Computed values

We ran DFT-r2SCAN on trigonal HfZrN in P-3m1 and found that its formation energy is -1.3 eV/atom. We ran the study of adsorption in HSE06+D4 (starting from r2SCAN+rVV10's structures) on the (110) surface of chalcopyrite LiInSe2 in I-42d and found that its adsorption energy of C by HSE06+D4 is 5.65 eV. When rhombohedral Sr₃Sc(BO₃)₃ in R-3 is calculated with DFT-HSE06, the calculated least direct gap is 6.73 eV and the calculated band gap with spin-orbit coupling is 6.66 eV. We ran DFT-r2SCAN on tetragonal Sc₃InS₆ in I4₁/amd and found that its formation energy is -1.8 eV/atom.